TiN(111), with a full layer of O in the places of the next N, and H on one O in three versus amorphous SiO2 with 4.1 OH per nm², initial uptake of (1,3-cyclohexadiene)(p-cymene)ruthenium with no inhibitor, precursor at 10 Pa by transition-state theory on r2SCAN+rVV10 (no better than guessing on published processes) (remark: this method missed its lab check on sticking probabilities; first steps on ideal surfaces, not a film's selectivity; one patch of a glass that a learned potential made; the limits are for a further step that takes 1 s or no time; the slab has a lower form; this approach missed its lab check on selectivity; uptake on SiO2 may be too low) → lower limit of log10 of the uptake rate on oxidised TiN over that on SiO2 (150 °C) -9.5, lower limit of log10 of the uptake rate on oxidised TiN over that on SiO2 (250 °C) -9.0, lower limit of log10 of the uptake rate on oxidised TiN over that on SiO2 (350 °C) -7.2, upper limit of log10 of the uptake rate on oxidised TiN over that on SiO2 (150 °C) 7.1, upper limit of log10 of the uptake rate on oxidised TiN over that on SiO2 (250 °C) 5.1, upper limit of log10 of the uptake rate on oxidised TiN over that on SiO2 (350 °C) 6.7